DFT results

Within PET-OMat-S (machine-learned potential), Ge1 Si14 Sn1 (P-42m) is found to have a G_H of 55.61 GPa, a polycrystalline Young's modulus (Hill) of 135.6 GPa, an elastic stiffness constant C11 of 136.0 GPa, an elastic stiffness constant C12 of 52.67 GPa, an elastic stiffness constant C13 of 52.59 GPa and an elastic stiffness constant C33 of 136.9 GPa. PbMg5S3Se3 (Cm) (at 4 GPa) was studied in r²SCAN, where its electron band mass equals 0.88 m_e. the Ga-Pt compound GaPt7 (Fm-3m) was studied in MACE-MPA-0 (machine-learned potential) (remark: without LO-TO splitting), where its highest optical phonon frequency at Γ equals 193 cm⁻¹. As measured, unstrained KO3Br (trigonal, R3m) has a refractive index of 1.599 (at 589 nm, along c). KO3Br (R3m) (-3% biaxial strain in the (0001) plane, other dimensions held) was studied in GGA-PBE, where its lowest zone-centre optic mode frequency (negative when imaginary) equals 81.12 cm⁻¹, its relative permittivity ε_r (electronic contribution, averaged over directions) equals 2.869, its isotropically averaged refractive index n(λ → ∞) equals 1.694 and its optical birefringence (extraordinary minus ordinary) equals -0.137. Ga2TeSe (P3m1) (+0.8% biaxial strain in the (0001) plane) was studied in r2SCAN+D3(BJ), where its energy relative to the unstrained structure equals 0.939 meV atom⁻¹ and its ⟨σ_∥⟩ (tension positive) equals 0.802 GPa. Within HSE06@PBE, cesium zinc chloride (Cs4ZnCl6) (Im-3m) (-3% uniaxial strain parallel to [001]) is found to have a theoretical minimum direct energy gap of 5.349 eV. Within r²SCAN, Rb3FeCo2F9 (P63/mmc) is found to have a maximum spin magnetic moment on a single atom of 3.770 Bohr magnetons. Ca2SnPBr3 (P4/mmm) (+1.5% uniaxial strain along [100]) was studied in GGA-PBEsol, where its electronic density of states near the Fermi level (within about 0.2 eV) equals 0.129 states/eV per atom, its energy relative to the unstrained structure equals 1.669 meV atom⁻¹ and its σ (uniaxial, tension positive) equals 1.224 GPa. lanthanum yttrium lutetium oxide (La2Y2Lu2O9) (P3m1) was studied in GGA-PBE, where its electron band mass equals 1.95 m_e. the Ti-Ta-Nb-Al compound TiTaNbAl9 (Fmm2) was studied in RPBE, where its V/N equals 16.1 Å³ per atom. Within GGA-PBEsol, a 2D sheet of zirconium tin sulfide (ZrSn3S8) (biaxial strain ε_∥ = -2.4%) is found to have a theoretical band-gap energy of 0.60 eV. Within DFT-LDA, Mo1 Se1 Sn1 Te3 (P3m1) (remark: doubtful: it includes the strain energy of another functional's geometry) is found to have a ΔH_f of -0.12 eV atom⁻¹. Within DFT-LDA, As1 Ga1 P2 Se6 (R3) is found to have a V/N of 23.3 Å³ per atom. Within HSE, a 2D sheet of WS2 (tungsten disulfide) is found to have a theoretical minimum direct energy gap of 2.300 eV. ZnSiO3 (zinc metasilicate) (Imm2) was studied in GGA-PBE, where its orientationally averaged effective hole mass (harmonic average) equals 0.978 m_e. Within HSE, potassium gallium tantalum chloride (K4GaTaCl12) (R-3m) is found to have a theoretical minimum direct energy gap of 2.585 eV.